## amorphous InGaZnO4 of low density (4.75 g/cm³), Ga atom (bonded to 4 O; 2.43 Å from the defect) at interstitial H (charge -1; as a hydroxyl; nearest metals Ga at 2.4 Å, Zn at 2.6 Å, In at 2.6 Å, Ga at 3.0 Å and Ga at 3.1 Å)
r2SCAN results
remark: not checked against measurements; a learned potential made the glass; metals trap two of the electrons, and in HSE06 such forms are almost never as stable as charge +1; includes a lasting rearrangement of the glass; without the cell's charged background, about 0.2 eV higher per unit of positive charge; with the core hole its sign may differ
initial-state Ga 1s binding-energy shift (relative to its element's mean in the defect-free film): 0.32 eV
initial-state Ga 1s binding-energy shift (relative to the same atom without the defect): 0.89 eV